Calculated properties

Compound & Symmetry & System & Theory & Remark & Result \\
\hline
Pt$_{2}$Mg$_{5}$ & #2 & - & DFT (PBEsol) & - & average DOS within approximately ±0.4 eV of the Fermi level 0.369 states/eV per atom \\
PdPbO$_{2}$ & #74 & - & TM & - & average DOS within approximately ±0.4 eV of the Fermi level 0.094 states/eV per atom \\
V3C & Cmcm & - & r2SCAN meta-GGA & - & average DOS within approximately ±0.4 eV of the Fermi level 0.523 states/eV per atom \\
TiMoC & I41md & V substituting for Mo, 1 in 10 & r2SCAN+D3(BJ)-ATM & - & average DOS within approximately ±0.4 eV of the Fermi level 0.598 states/eV per atom \\
Mg2Pd3Sn3 & P63/mcm & Pb substituting for Mg, 1 in 8 & DFT (PBEsol) & - & average DOS within approximately ±0.4 eV of the Fermi level 0.347 states/eV per atom \\
IrSn & P-3m1 & Hf substituting for Sn, 1 in 18 & BEEF-vdW & - & average DOS within approximately ±0.4 eV of the Fermi level 0.426 states/eV per atom \\
AlAuCa & #129 & Sn at the Al position ($\mathrm{Sn_{Al}}$), site fraction 1/8 & DFT (PBEsol) & - & average DOS within approximately ±0.4 eV of the Fermi level 0.444 states/eV per atom \\
GaPtIrMn & #119 & neutral Ga vacancy ($\mathrm{V_{Ga}}$), 32-atom supercell & r2SCAN+rVV10 & - & average DOS within approximately ±0.4 eV of the Fermi level 0.354 states/eV per atom; net μ$_{spin}$ per cell 0.036 Bohr magnetons; max. atomic spin moment m$_{s}$ 3.964 Bohr magnetons \\
Ag$_{2}$Co$_{4}$NbTi & #115 & - & DFT (PBEsol) & - & average DOS within approximately ±0.4 eV of the Fermi level 0.737 states/eV per atom; DOS spin polarization near E$_{F}$ -30.67 %; max. atomic spin moment m$_{s}$ 0.348 Bohr magnetons \\
Mg2Co4As3P & Amm2 & - & HSE06 hybrid DFT & - & average DOS within approximately ±0.4 eV of the Fermi level 0.277 states/eV per atom; DOS spin polarization near E$_{F}$ 9.47 %; max. atomic spin moment m$_{s}$ 0.912 Bohr magnetons \\
TaZr$_{2}$Se$_{6}$ & - & neutral Ta vacancy ($\mathrm{V_{Ta}}$) in a sheet, 36-atom supercell & DFT-LDA & - & average DOS within approximately ±0.4 eV of the Fermi level 0.253 states/eV per atom \\
L12 TiPt3 & Pm-3m & Zr substituting for Pt, 8.33% Zr & DFT (PBEsol) & - & average DOS within approximately ±0.4 eV of the Fermi level 0.727 states/eV per atom \\
WTaS$_{2}$Se$_{2}$ & #156 & neutral S on the Se site ($\mathrm{S_{Se}}$) (next to 3 W), 24-atom supercell & r2SCAN+D3(BJ) & - & average DOS within approximately ±0.4 eV of the Fermi level 0.342 states/eV per atom \\
SnPt$_{5}$Sb & #123 & neutral Pt vacancy ($\mathrm{V_{Pt}}$) (10-fold site), 28-atom supercell & DFT (PBEsol) & - & average DOS within approximately ±0.4 eV of the Fermi level 0.395 states/eV per atom \\
B$_{13}$C$_{2}$ & #166 & In at the B position ($\mathrm{In_{B}}$) (next to 2 C), site fraction 1/26 & DFT (PBEsol) & - & average DOS within approximately ±0.4 eV of the Fermi level 0.124 states/eV per atom \\
In$_{2}$AgSc$_{3}$ & #164 & - & r2SCAN+SOC & - & average DOS within approximately ±0.4 eV of the Fermi level 0.737 states/eV per atom \\
L12 Ni3Sn & Pm-3m & Ir substituting for Ni, 16.7% Ir & AM05 & - & average DOS within approximately ±0.4 eV of the Fermi level 1.030 states/eV per atom \\
Co$_{8}$MoNb$_{2}$Ta & #115 & - & DFT (PBEsol) & - & average DOS within approximately ±0.4 eV of the Fermi level 1.547 states/eV per atom \\
Ga$_{4}$AuPd$_{3}$Ca$_{2}$ & #115 & neutral Au on the Ca site ($\mathrm{Au_{Ca}}$), 30-atom supercell & r2SCAN+SOC & - & average DOS within approximately ±0.4 eV of the Fermi level 0.450 states/eV per atom \\
Sc3Ge4 & Cmcm & neutral Sc vacancy (7-fold site), 42-atom cell & HSE06 hybrid DFT & - & average DOS within approximately ±0.4 eV of the Fermi level 0.330 states/eV per atom \\
PtNb$_{2}$Si$_{2}$ & #127 & - & optB86b-vdW & - & average DOS within approximately ±0.4 eV of the Fermi level 0.563 states/eV per atom \\
AgAu$_{5}$ & #187 & - & LDA+SOC & - & average DOS within approximately ±0.4 eV of the Fermi level 0.313 states/eV per atom \\
Ti12In3Sn & Pmmm & - & r2SCAN+D3(BJ) & - & average DOS within approximately ±0.4 eV of the Fermi level 1.340 states/eV per atom \\
Fe2Co3Pt5 & P4/mmm & Ir substituting for Pt (site 1 of 3), 20% Ir & r2SCAN meta-GGA & - & average DOS within approximately ±0.4 eV of the Fermi level 0.713 states/eV per atom; DOS spin polarization near E$_{F}$ -45.37 %; net μ$_{spin}$ per cell 14.78 Bohr magnetons; max. atomic spin moment m$_{s}$ 3.190 Bohr magnetons \\
Co$_{7}$V$_{3}$ & #12 & Cr at the vanadium position ($\mathrm{Cr_{V}}$) (next to 12 Co), site fraction 1/9 & DFT (PBEsol) & - & average DOS within approximately ±0.4 eV of the Fermi level 1.067 states/eV per atom \\
In$_{5}$Zn$_{2}$Zr$_{3}$Hf & #6 & - & r2SCAN+SOC & - & average DOS within approximately ±0.4 eV of the Fermi level 0.389 states/eV per atom; enthalpy of mixing ΔH$_{mix}$ from the P2/m end members Zr$_{4}$Zn$_{2}$In$_{5}$ and Hf$_{4}$Zn$_{2}$In$_{5}$ -2.276 meV atom⁻¹ \\
Ir$_{4}$YCa & #216 & neutral Ir on the Y site ($\mathrm{Ir_{Y}}$), 24-atom supercell & r2SCAN+SOC & - & average DOS within approximately ±0.4 eV of the Fermi level 0.807 states/eV per atom \\
Mo$_{2}$WNb & #225 & neutral Nb vacancy ($\mathrm{V_{Nb}}$), 32-atom supercell & r2SCAN meta-GGA & - & average DOS within approximately ±0.4 eV of the Fermi level 0.615 states/eV per atom \\
Mo$_{2}$Ti$_{3}$Si$_{3}$ & #38 & Sn at the Si position ($\mathrm{Sn_{Si}}$) (site 4 of 4), 8.33% Sn substitution & r2SCAN meta-GGA & - & average DOS within approximately ±0.4 eV of the Fermi level 0.681 states/eV per atom \\
Fe5Co & P-3m1 & Zn substituting for Co, 25% Zn & r2SCAN meta-GGA & - & average DOS within approximately ±0.4 eV of the Fermi level 0.986 states/eV per atom; DOS spin polarization near E$_{F}$ -72.54 %; net μ$_{spin}$ per cell 60.3 Bohr magnetons; max. atomic spin moment m$_{s}$ 2.849 Bohr magnetons \\
Sn$_{3}$AlAu$_{2}$Ag$_{10}$ & #99 & middle pair & HISS & doubtful & average DOS within approximately ±0.4 eV of the Fermi level 0.225 states/eV per atom \\
α-FeSi$_{2}$ & - & - & r2SCAN+SOC & - & average DOS within approximately ±0.4 eV of the Fermi level 0.386 states/eV per atom \\